DFT results

* LiIr (P-6m2), (11-20) surface, 6.6 Å film: LDA surface energy σ 2.66 J/m2
* gamma TiAl, (110) surface plane, 8.0 Å film: PBEsol density of electronic states g(E) within roughly 0.2 eV on either side of the Fermi level 1.114 states/eV per atom
* zirconium tantalum niobium nitride (ZrTaNb2N4) (P3m1, no. 156): PBEsol density of electronic states g(E) within roughly 0.4 eV on either side of the Fermi level 0.255 states/eV per atom
* W3Mo2 (C2/m), (100) surface, 12.8 Å film: r2SCAN workfunction 4.39 eV
* ZrTiSi4 (Amm2), (010) surface, 7.2 Å film: PBE density of electronic states g(E) within roughly 0.2 eV on either side of the Fermi level 0.702 states/eV per atom
* W2MoTeS2Se3, 2D sheet: PBEsol avg. NN distance r_NN 2.480 angstrom, geometric thickness (center to center of the outermost atoms) 3.598 angstrom, cell length a 3.269 angstrom, unit-cell parameter b 16.88 angstrom, average distance d_avg from S to the 3 nearest atoms 2.401 angstrom, average distance d_avg from Te to the 3 nearest atoms 2.694 angstrom
* iridium silicide (IrSi) (P213, no. 198), (001) surface plane, 4.7 Å film: r2SCAN (remark: doubtful: the gap is so narrow that the bands may be crossed or inverted) computed E_gap 0.12 eV
* hafnium titanium niobium nitride (HfTiNbN3) (C2, no. 5), As_N defect (site 2 of 3), 1 in 15: r2SCAN substitution energy 4.86 eV
* In2Al8P5Sb2As3 (Cm, no. 8): revPBE (remark: doubtful: it includes the strain energy of another functional's geometry) mixing energy relative to In2Al8P5Sb5 and In2Al8P5As5 in the Cm structure 7.803 meV atom⁻¹
* hafnium oxide (HfO2) (P-3m1, no. 164), 2D sheet, 3 layers: PBE+D3(BJ) avg. NN distance r_NN 2.099 angstrom, geometric thickness (center to center of the outermost atoms) 11.30 angstrom, mean interlayer distance 4.682 angstrom
* IrAl2 (P4/mmm), Zn substituting for Al, 1 in 16: PBE cell length a 4.291 angstrom, length of lattice vector c 2.813 angstrom, average of the 10 shortest interatomic distances from the doping site 2.808 angstrom, ΔV_atom/V_atom 0.093 %
* Nb2AsP (Imm2, no. 44), (010) surface plane, 3.4 Å film: PBEsol VBM depth below vacuum 5.03 eV
* In3GaAl2P6 (P1): PBE average distance d_avg from In to the 4 nearest atoms 2.563 angstrom
* titanium molybdenum silicide (Ti2MoSi6) (C222, no. 21), (001) surface plane, 13.0 Å film: PBEsol avg. NN distance r_NN 2.540 angstrom, distance between the top and bottom atomic planes of the slab 10.89 angstrom, shortest interatomic distance 2.518 angstrom
* Co2CuAl intermetallic, (001)-cut slab, about 8 Å thick (on the ordered crystal's own axes): LDA (VWN) net magnetic moment μ 0.54 Bohr magnetons per atom
* AuAg intermetallic (R-3m, no. 166), neutral N_i defect, 32-atom cell: PBE (remark: doubtful) density of electronic states g(E) within roughly 0.4 eV on either side of the Fermi level 0.327 states/eV per atom
* tantalum oxide (Ta2O5) (Pbam, no. 55), W_Ta defect, 1 in 8: PBEsol computed maximum bandgap in the neighbourhood of the Fermi energy 2.750 eV, computed electronic gap between occupied and empty levels 0.000 eV; vs observed: undoped Ta2O5 (phase not stated): band gap 4.2 eV (300 K)
* bcc Mo, (110) surface plane, 8.9 Å film: optB86b-vdW (remark: doubtful: it includes the strain energy of another functional's geometry) surface energy σ 3.22 J/m2; vs observed: Mo (bcc, Im-3m): mean surface energy 2.2 J/m²
* GeSb2Te4 (R-3m, no. 166), neutral V_Te defect (next to 3 Ge and 3 Te), 28-atom cell: PBEsol average outward displacement of the defect's nearest neighbors -0.002 angstrom, largest displacement magnitude among host-lattice atoms 0.146 angstrom
* tin sulfide (SnS2) (Fd-3m, no. 227): HSE06 computed minimum direct band gap 2.136 eV; vs observed: SnS2 (CdI2 type (C6), P-3m1): smallest direct gap 2.88 eV (direct transition, optical absorption)
* In3P2As (Imm2, no. 44), (010) surface plane, 12.8 Å film: RPBE surface energy σ 0.50 J/m2
* indium copper oxide (InCu3O2) (R-3m, no. 166), (0001) surface plane, 13.1 Å film: PBEsol computed E_gap 0.23 eV
* MnFe3 (P-6m2), (11-20) surface, 7.3 Å film: MEAM (force field) surface energy σ 2.15 J/m2
* wurtzite ZnS (P63mc), (10-10) surface, 6.6 Å film: PBEsol EA 3.59 eV; vs observed: ZnS (zincblende, F-43m): electron affinity 3.9 eV
* In12P6As3BiSb2 (P1, no. 1): PET-OMat-S (machine-learned potential) volume per atom 29.9 A^3/atom
* indium aluminum oxide (InAl3O6) (R3, no. 146), Zn_Al defect (site 1 of 3), 1 in 12: PBEsol net spin magnetic moment per cell 0.999 μ_B, maximum atom-resolved spin moment 0.082 μ_B
* wurtzite MgO (P63mc), neutral O vacancy, 36-atom cell, Mg-rich: revTPSS (remark: doubtful: it includes the strain energy of another functional's geometry) ΔE_f 0.82 eV
* indium aluminum nitride (InAl5N6) (P3m1, no. 156), Si_N defect (site 6 of 6), 1 in 24: PBEsol cell length a 3.178 angstrom, length of lattice vector c 15.79 angstrom, average of the 4 shortest interatomic distances from the doping site 2.360 angstrom, ΔV_atom/V_atom 2.387 %
* lanthanum manganese arsenide (LaMnAs) (P4/nmm, no. 129), (100) surface plane, 10.0 Å film: r2SCAN+rVV10 density of electronic states g(E) within roughly 0.2 eV on either side of the Fermi level 0.653 states/eV per atom, spin polarization near E_F -27.98 %, maximum atom-resolved spin moment 3.186 μ_B
* Al4As3Sb (Cm, no. 8): PET-OMAD-S+D3(BJ) (machine-learned potential) volume per atom 23.6 A^3/atom
* vanadium ruthenium nitride (VRuN) (I-4m2, no. 119), (100) surface plane, 8.1 Å film: r2SCAN (remark: doubtful: it includes the strain energy of another functional's geometry) surface energy σ 1.62 J/m2
* MgSc (P4/mmm): LDA computed E_gap 0.00 eV